Calculated properties

Q: What does B3LYP give for Cr23C6 in Fm-3m?
A: The calculated minimum direct band gap is 0.18 eV.

Q: What does HLE17 give for Ca₅(BO₃)₃F in Cm (r²SCAN-relaxed geometry)?
A: The calculated minimum direct band gap is 5.92 eV.

Task: estimate the HISS result for bytízite (Cu₃SbSe₃) (r²SCAN-relaxed geometry).
Answer: calculated minimum direct band gap 1.84 eV

Task: estimate the QSGW result for LiYF4 in I41/a (on the r2SCAN structure).
Answer: calculated minimum direct band gap 14.76 eV
As measured, it has an optical gap of 10.7 eV (single crystal, reflection spectra).